Computed values

With r²SCAN, we obtain for CaZnAl6 in P4/mmm a calculated band gap of 0.0 eV.
With r²SCAN, we obtain for SiSn in P-4m2 a density of 4.508 g/cm³, a mean distance to the nearest neighbour of 2.547 Å, a lattice constant a of 4.222 Å, a lattice constant c of 12.13 Å and a mean distance from the Sn site to its 4 nearest neighbours of 2.680 Å.
Calculations on GeSi5 in P3m1 with HSE03 yield a calculated band gap of 0.9 eV.
Calculations on I in P2/c ((001) plane strained biaxially by +2%, remaining dimensions unchanged) with rVV10 yield a mean distance to the nearest neighbour of 3.009 Å, a shortest distance from I to its first shell of neighbours of 3.009 Å and a longest distance from I to its first shell of neighbours of 3.009 Å.
With revTPSS, we obtain for ZrPd2Ga in Fm-3m a volume of 16 Å³ per atom.
With r²SCAN, we obtain for zincblende SiGe in F-43m (pressure: 6 GPa) a lattice constant a of 5.431 Å, a density of 4.177 g/cm³, a mean distance to the nearest neighbour of 2.352 Å, a shortest distance from Ge to its first shell of neighbours of 2.352 Å, a longest distance from Ge to its first shell of neighbours of 2.352 Å and a change in volume of -5.982 %.
Calculations on MgSnCl6 in R-3 with r²SCAN yield a lowest optical phonon at the zone centre (negative if imaginary) of 95.19 cm⁻¹, a mean electronic relative permittivity of 3.433 and a long-wavelength refractive index (mean over directions) of 1.853.
Calculations on V6Pd2CuAu in Amm2 (-2% [001] uniaxial strain) with r²SCAN yield a longest distance from Cu to its first shell of neighbours of 3.133 Å and a mean transverse strain of 0.841 %.
With r2SCAN+SOC, we obtain for ScMo5 in C2/m (biaxial ε∥ = +1.5%, (001) plane) a calculated band gap of 0.0 eV.
With PBEsol, we obtain for BaSrBi10 in C2/m a density of states within about 0.4 eV of the Fermi level of 0.521 states/eV per atom.
Calculations on Mg2Hg2RhNi in C2 with LDA yield a density of states within about 0.4 eV of the Fermi level of 0.424 states/eV per atom and an energy of mixing from Mg4RhNi and Hg4RhNi in the I422 structure of -85.71 meV/atom.
Calculations on CSe in Pnma with r2SCAN+D3(BJ) (remark: doubtful) yield a volume of 27 Å³ per atom.
Calculations on Y2CrN in R-3m (biaxial ε∥ = +3%, (0001) plane) with rSCAN yield a density of states within about 0.2 eV of the Fermi level of 0.498 states/eV per atom, a mean Fermi velocity of 3.198 10⁵ m/s, a spin polarisation near the Fermi level of 12.83 %, a largest spin moment on one atom of 3.993 μB, an energy relative to the unstrained cell of 19.53 meV/atom and a mean in-plane stress, positive in tension of 4.993 GPa.
With SCAN, we obtain for K2SnNbO6 in Fm-3m a density of states within about 0.2 eV of the Fermi level of 0.507 states/eV per atom.
With PBEsol, we obtain for Cs2Pb2Cl5Br in Amm2 a calculated band gap of 2.1 eV.
Calculations on InAl2P2As in I-4m2 with SG4 yield a calculated band gap of 1.3 eV.